First-principles data

| compound | system | method | remark | log10 of an upper bound on the high-pressure rate constant in s⁻¹ (200 °C) | log10 of an upper bound on the high-pressure rate constant in s⁻¹ (300 °C) | log10 of an upper bound on the high-pressure rate constant in s⁻¹ (400 °C) |
|---|---|---|---|---|---|---|
| gas-phase reaction IrCp(CO)(NCMe) → IrCp(CO) + MeCN | NCMe: acetonitrile | a collision-limit estimate on ωB97M-V//PBE0-D3(BJ) | not checked against measurements; a ground state's spin is unsure | 1.9 | 4.7 | 6.7 |
| gas-phase reaction PdCl2(cod) → PdCl2 + cod | cod: 1,5-cyclooctadiene | a collision-limit estimate on PBE0-D3(BJ) | not checked against measurements; spin-orbit coupling is treated only roughly | -9.6 | -4.6 | -1.0 |
| gas-phase reaction V(iBu)4 → V(iBu)3 + iBu | - | a collision-limit estimate on PBE0-D3(BJ) | not checked against measurements | 0.6 | 4.0 | 6.5 |
| gas-phase reaction CrO2Et2 → CrO2Et + Et | - | a collision-limit estimate on ωB97M-V//PBE0-D3(BJ) | not checked against measurements; unsure, as CCSD(T) disagrees | 0.9 | 4.3 | 6.6 |